formula	symmetry	theory	ΔH_f [eV/atom]
tetragonal Rb2TiClBr5	#107	vdW-DF	-1.94